r²SCAN+D3(BJ)-ATM predicts that neutral V_Cu in vulcanite CuTe (supercell of 32 atoms, under tellurium-rich conditions) (remark: doubtful: it includes the strain energy of another functional's geometry) has a formation energy of 0.21 eV.
LAK predicts that a neutral Hf-on-Zr antisite in Hf3ZrO8 (space group I-42m) (48-atom cell, from the pure elements) (remark: doubtful: it includes the strain energy of another functional's geometry) has a formation energy of -0.34 eV.
WC gives a neutral Sn-on-In antisite in PdInSn (space group P3m1) (27-atom cell, from the pure elements) (remark: doubtful: it includes the strain energy of another functional's geometry) a formation energy of -0.11 eV.
r²SCAN+D4 gives a neutral In-on-As antisite in zinc-blende InAs (space group F-43m) (32-atom cell, In-rich) (remark: doubtful) a formation energy of 1.56 eV.